Simulation summary

According to r2SCAN+rVV10, a free-standing (110) film of 5 cation layers cut from monoclinic (P21/c) Hf0.5Zr0.5O2 (Hf and Zr in alternate planes, bare) (remark: not checked against measurements) has an in-plane surface stress τ in the direction of the 5.27 Å cell vector (positive in tension) of -0.41 N/m, an in-plane surface stress normal to the 5.27 Å lattice vector (positive = tensile) of 4.15 N/m and a magnitude of the shear component of the surface stress along the 5.27 Å axis of 0.19 N/m.
According to r2SCAN+rVV10, a polar o-phase (Pca21) ZrO2 (011) film with 8 layers of metal ions and vacuum on both sides (polar axis c, with 1 × (OH⁻ added on the positive face and H⁺ added on the negative face) per 38 Å² cell) (remark: not checked against measurements) has an in-plane surface stress τ in the direction of the 5.27 Å cell vector (positive in tension) of -0.13 N/m, an in-plane surface stress normal to the 5.27 Å lattice vector (positive = tensile) of 3.70 N/m and a magnitude of the shear component of the surface stress along the 5.27 Å axis of 0.07 N/m.